Co₂Pd₃Ni₃ (Cm), neutral point defect Vac_Pd (next to 2 Co, 6 Ni and 4 Pd), supercell size: 24 atoms by r2SCAN meta-GGA → density of states within about 0.4 eV of the Fermi energy 0.950 states/eV per atom, near-EF spin polarization -69.96 %, total spin magnetic moment of the cell 21.41 Bohr magnetons, largest local spin magnetic moment μ_spin 2.165 Bohr magnetons